Simulation summary

According to r2SCAN+rVV10, Ir₃TeBr₇ (P3m1) has a density of 7.21 g/cm³, an energy above competing phases of 29 meV/atom and a cohesive energy of 3.59 eV/atom.
According to DD-r2SCANH with spin-orbit coupling, Cu₃K₃As₂ (R3̄m) has a calculated band gap of 2.32 eV.